hydroxylated α-cristobalite SiO₂(101) (single silanols, 4.9 OH/nm²), reaction Y-O-H* + ZnEt2 → Y-O-ZnEt* + C2H6 (next cycle's ligand exchange; following O-H* + YCp3 → O-Y(C5H5)2* + CpH and then O-Y(C5H5)2* + H2O → O-Y(C5H5)(OH)* + CpH and then O-Y(C5H5)(OH)* + H2O → O-Y(OH)2* + CpH; the grafted Y is bonded to three O and one OH of the surface), 1.63 nm² supercell by r2SCAN+rVV10 (remark: a surface group had already gained or lost an atom, unlike in the equation; the reference surface relaxed to a lower form; the starting fragment isn't quite the equation's) => newly formed Zn–O bond distance in the final state 1.76 Å
fluorinated m-HfO₂(1̄11) at a coverage of 18.3 F atoms nm⁻², surface Hf atom (bonded to 3 O and 4 F, and to O of the adsorbate; 2.2 Å below the adsorbate-free surface's top heavy atom) beside intact adsorbed O3, adsorbed at a surface density of 0.76 × 10¹⁴ per cm² by HSE06 ΔSCF on r2SCAN+rVV10 geometries (remark: its lab check passed, but had no case like this; the surface is metastable, as it has a lower form; less sure for a transition metal in a compound) => Hf 4f7/2 core-level shift with respect to the substrate line 1.13 eV